With transition-state theory on r2SCAN+rVV10, we obtain for Mo(CO)6 adsorbed on a full inhibitor layer of CF3COOH (bound by CF3COOH + OH* → C2O2F3* + H2O; 3.4 per nm²) on a-SiO₂ with an OH site density of 4.1 sites/nm² (simulation cell cross-section 1.45 nm²) (remark: not checked against measurements; one patch of a glass that a learned potential made; the slab has a lower form; with estimated vibrations) an Arrhenius E_a for molecular desorption at 250 °C of 0.51 eV, a base-10 logarithm of the Arrhenius A factor for non-dissociative desorption in s⁻¹ at 250 °C of 16.4, a base-10 logarithm of the rate constant for desorption of the intact molecule in s⁻¹ at 150 °C of 10.4, a base-10 logarithm of the rate constant for desorption of the intact molecule in s⁻¹ at 250 °C of 11.5 and a base-10 logarithm of the rate constant for desorption of the intact molecule in s⁻¹ at 350 °C of 12.3.
Calculations on phenylphosphonic acid adsorbed on a-Al₂O₃ with an OH site density of 7.2 sites/nm² (simulation cell cross-section 1.11 nm²) with transition-state theory on HSE06-D3(BJ)//r2SCAN+rVV10 (remark: not checked against measurements; includes a surface proton's move; one patch of a glass that a learned potential made; the slab has a lower form) yield an Arrhenius E_a for molecular desorption at 250 °C of 2.52 eV, a base-10 logarithm of the rate constant for desorption of the intact molecule in s⁻¹ at 150 °C of -9.5, a base-10 logarithm of the rate constant for desorption of the intact molecule in s⁻¹ at 250 °C of -3.8, a base-10 logarithm of the rate constant for desorption of the intact molecule in s⁻¹ at 350 °C of 0.1 and a base-10 logarithm of the rate constant for desorption of the intact molecule in s⁻¹ at 450 °C of 2.9.
Calculations on tris(tert-butoxy)(hydroxy)silane adsorbed on pristine W(110) (simulation cell cross-section 1.13 nm²) with transition-state theory on optB88-vdW//r2SCAN+rVV10 (remark: not checked against measurements; crowded by its periodic images; the adsorbed molecule has a nearly broken bond) yield an Arrhenius E_a for molecular desorption at 250 °C of 1.65 eV, a base-10 logarithm of the rate constant for desorption of the intact molecule in s⁻¹ at 150 °C of 1.3, a base-10 logarithm of the rate constant for desorption of the intact molecule in s⁻¹ at 250 °C of 5.1, a base-10 logarithm of the rate constant for desorption of the intact molecule in s⁻¹ at 350 °C of 7.6 and a base-10 logarithm of the rate constant for desorption of the intact molecule in s⁻¹ at 450 °C of 9.4.
With transition-state theory on r2SCAN+rVV10, we obtain for (cyclopentadienyl)tris(dimethylamido)hafnium adsorbed on a full inhibitor layer of pyridine (bound by pyridine → pyridine*; 2.5 per nm²), less one molecule per cell, on bare Ru(0001) (1.57 nm² cell) (remark: not checked against measurements; with estimated vibrations) an Arrhenius E_a for molecular desorption at 250 °C of 2.09 eV, a base-10 logarithm of the Arrhenius A factor for non-dissociative desorption in s⁻¹ at 250 °C of 23.9, a base-10 logarithm of the rate constant for desorption of the intact molecule in s⁻¹ at 150 °C of -1.0, a base-10 logarithm of the rate constant for desorption of the intact molecule in s⁻¹ at 250 °C of 3.8 and a base-10 logarithm of the rate constant for desorption of the intact molecule in s⁻¹ at 350 °C of 7.0.
Calculations on bis(ethylcyclopentadienyl)ruthenium adsorbed on a full inhibitor layer of butylphosphonic acid (bound by BuPO3H2 + OH* → PC4H10O3* + H2O; 3.3 per nm²) on a-HfO₂ with an OH site density of 6.7 sites/nm² (simulation cell cross-section 1.19 nm²) with transition-state theory on HSE06-D3(BJ)//r2SCAN+rVV10 (remark: not checked against measurements; one patch of a glass that a learned potential made; with estimated vibrations) yield an Arrhenius E_a for molecular desorption at 250 °C of 0.68 eV, a base-10 logarithm of the rate constant for desorption of the intact molecule in s⁻¹ at 150 °C of 10.2, a base-10 logarithm of the rate constant for desorption of the intact molecule in s⁻¹ at 250 °C of 11.7 and a base-10 logarithm of the rate constant for desorption of the intact molecule in s⁻¹ at 350 °C of 12.8.
With transition-state theory on optB88-vdW//r2SCAN+rVV10, we obtain for bis(ethylcyclopentadienyl)ruthenium adsorbed on a full inhibitor layer of trichloro(propyl)silane (bound by Si(nPr)Cl3 + H* → SiC3H7Cl2* + HCl; 2.6 per nm²), less one molecule per cell, on amorphous Si3N4 with 4.3 NH2 and 4.3 NH per nm² (1.16 nm² cell) (remark: not checked against measurements; one patch of a glass that a learned potential made; the slab has a lower form; with estimated vibrations) an Arrhenius E_a for molecular desorption at 250 °C of 0.88 eV, a base-10 logarithm of the rate constant for desorption of the intact molecule in s⁻¹ at 150 °C of 7.7, a base-10 logarithm of the rate constant for desorption of the intact molecule in s⁻¹ at 250 °C of 9.8 and a base-10 logarithm of the rate constant for desorption of the intact molecule in s⁻¹ at 350 °C of 11.1.
With transition-state theory on optB88-vdW//r2SCAN+rVV10, we obtain for bis(ethylcyclopentadienyl)ruthenium adsorbed on a full inhibitor layer of 3-hexyne (bound by hexyne + H* → C6H11*; 2.7 per nm²) on a-TiO₂ with an OH site density of 4.1 sites/nm² (simulation cell cross-section 1.46 nm²) (remark: not checked against measurements; one patch of a glass that a learned potential made; with estimated vibrations) an Arrhenius E_a for molecular desorption at 250 °C of 0.80 eV, a base-10 logarithm of the rate constant for desorption of the intact molecule in s⁻¹ at 150 °C of 8.7, a base-10 logarithm of the rate constant for desorption of the intact molecule in s⁻¹ at 250 °C of 10.5 and a base-10 logarithm of the rate constant for desorption of the intact molecule in s⁻¹ at 350 °C of 11.8.
Calculations on tetrakis(dimethylamido)hafnium adsorbed on a full inhibitor layer of trimethoxy(propyl)silane (bound by Si(nPr)(OMe)3 + H* → SiC5H13O2* + CH4O; 2.0 per nm²), less one molecule per cell, on amorphous WO₃ with an OH density of 4.1 nm⁻², as a model of native W oxide (simulation cell cross-section 1.46 nm²) with transition-state theory on optB88-vdW//r2SCAN+rVV10 (remark: not checked against measurements; one patch of a glass that a learned potential made; with estimated vibrations) yield an Arrhenius E_a for molecular desorption at 250 °C of 1.30 eV, a base-10 logarithm of the rate constant for desorption of the intact molecule in s⁻¹ at 150 °C of 3.5, a base-10 logarithm of the rate constant for desorption of the intact molecule in s⁻¹ at 250 °C of 6.5 and a base-10 logarithm of the rate constant for desorption of the intact molecule in s⁻¹ at 350 °C of 8.5.
Calculations on butanethiol adsorbed on model ruthenium native oxide, disordered RuO₂ on Ru(0001), OH density 3.8 per nm² (simulation cell cross-section 1.57 nm²) with transition-state theory on optB88-vdW//r2SCAN+rVV10 (remark: not checked against measurements; its electronic state is in doubt; one patch of a glass that a learned potential made) yield an Arrhenius E_a for molecular desorption at 250 °C of 1.54 eV, a base-10 logarithm of the rate constant for desorption of the intact molecule in s⁻¹ at 150 °C of 0.4, a base-10 logarithm of the rate constant for desorption of the intact molecule in s⁻¹ at 250 °C of 3.9, a base-10 logarithm of the rate constant for desorption of the intact molecule in s⁻¹ at 350 °C of 6.3 and a base-10 logarithm of the rate constant for desorption of the intact molecule in s⁻¹ at 450 °C of 8.0.
With transition-state theory on optB88-vdW//r2SCAN+rVV10, we obtain for bis(ethylcyclopentadienyl)ruthenium adsorbed on a full inhibitor layer of trichloro(propyl)silane (bound by Si(nPr)Cl3 → SiC3H7Cl2* + Cl*; 1.7 per nm²) on clean TiN (100) facet (simulation cell cross-section 1.78 nm²) (remark: not checked against measurements; with estimated vibrations) an Arrhenius E_a for molecular desorption at 250 °C of 1.00 eV, a base-10 logarithm of the rate constant for desorption of the intact molecule in s⁻¹ at 150 °C of 6.3, a base-10 logarithm of the rate constant for desorption of the intact molecule in s⁻¹ at 250 °C of 8.6 and a base-10 logarithm of the rate constant for desorption of the intact molecule in s⁻¹ at 350 °C of 10.2.
With transition-state theory on optB88-vdW//r2SCAN+rVV10, we obtain for bis(ethylcyclopentadienyl)ruthenium adsorbed on a full inhibitor layer of aniline (bound by aniline + OH* → C6H6N* + H2O; 2.3 per nm²) on hydroxylated monoclinic ZrO2(-111), with 4.5 bridging OH per nm² (1.33 nm² cell) (remark: not checked against measurements; with estimated vibrations) an Arrhenius E_a for molecular desorption at 250 °C of 1.10 eV, a base-10 logarithm of the rate constant for desorption of the intact molecule in s⁻¹ at 150 °C of 5.2, a base-10 logarithm of the rate constant for desorption of the intact molecule in s⁻¹ at 250 °C of 7.7 and a base-10 logarithm of the rate constant for desorption of the intact molecule in s⁻¹ at 350 °C of 9.4.
With transition-state theory on rev-vdW-DF2//r2SCAN+rVV10, we obtain for (cyclopentadienyl)tris(dimethylamido)hafnium adsorbed on a full inhibitor layer of HCOOH (bound by HCOOH → CHO2* + ½ H2; 6.7 per nm²) on bare Cu(111) (1.48 nm² cell) (remark: not checked against measurements; with estimated vibrations) an Arrhenius E_a for molecular desorption at 250 °C of 0.73 eV, a base-10 logarithm of the rate constant for desorption of the intact molecule in s⁻¹ at 150 °C of 10.4 and a base-10 logarithm of the rate constant for desorption of the intact molecule in s⁻¹ at 250 °C of 12.1.